Calculated properties

Task: estimate the optB88-vdW result for a neutral Ti-site vacancy (V_{Ti}) (site 2 of 2) in HfTi3O8 [Cmmm, #65] (vs. pure elements, 24 atoms/cell) (remark: doubtful: it includes the strain energy of another functional's geometry).
Answer: formation energy 15.58 eV

Q: What does r²SCAN+rVV10 give for an isolated sheet of PbSb2Te4 [R-3m, #166] (1L nanosheet)?
A: The electron affinity is 4.26 eV.

Task: estimate the DFT (PBEsol) result for Si4Ge3C [P-43m].
Answer: longitudinal speed of sound in a polycrystal 6.851 km/s, transverse speed of sound in a polycrystal 4.006 km/s and elastic Debye temperature 504.0 K

Q: What does DFT (LDA) give for an isolated sheet of TiAsI [P3m1, #156] (1L nanosheet) (remark: doubtful)?
A: The electron affinity is 4.78 eV.

Q: What does PBE0 give for SrCa3Hf2Sn2O12 [P-4] (remark: doubtful: it includes the strain energy of another functional's geometry)?
A: The energy of mixing from Sr2HfSnO6 and Ca2HfSnO6 in the I4/m structure is 3.327 meV/atom.

Task: estimate the DFT (PBEsol) result for a (100)-oriented surface of ZrCuSiP [P4/nmm, #129] (5.3 Å thick layer).
Answer: density of states within about 0.2 eV of the Fermi level 0.700 states/eV per atom

Q: What does DFT (PBEsol) give for a (010)-oriented surface of Al2GaP2As [Imm2, #44] (17.6 Å thick layer)?
A: The theoretical smallest direct gap is 1.475 eV.

Task: estimate the DFT (PBEsol) result for NaLiTaNbO6 [R3].
Answer: volume 11.3 Å³/atom